Computed values

* solid Os2(C5HF6N2)2(CO)6 (C5HF6N2 has SMILES FC(F)(F)c1cc(C(F)(F)F)[n-]n1), crystal of discrete molecules packed in P-421m, 2 f.u. in the primitive cell: rev-vdW-DF2 average Os–C bond length 1.920 Å, average Os–N bond length 2.134 Å, mean bridged Os-Os distance 2.788 Å, shortest intermolecular oxygen–carbon contact distance 3.16 Å, shortest intermolecular oxygen–nitrogen contact distance 3.06 Å, nearest F–F distance between neighbouring molecules 2.92 Å